DFT results

r²SCAN predicts that tetragonal Li4GdLuIn2 (P4/mmm, tetragonal) has a highest magnetic moment on any atom of 7.21 Bohr magnetons, a saturation magnetisation μ_0M_s of 0.00 T, an abs(P(EF)) of 0.0 % and an energy advantage of parallel spin alignment over the best alternative arrangement of -21 meV per magnetic atom.

r²SCAN gives cubic CeNi4In (F-43m, cubic) (remark: the magnetic order is undecided) a highest magnetic moment on any atom of 0.15 Bohr magnetons, a saturation magnetisation μ_0M_s of 0.05 T, an abs(P(EF)) of 5 % and an energy advantage of parallel spin alignment over the best alternative arrangement of 1 meV per magnetic atom.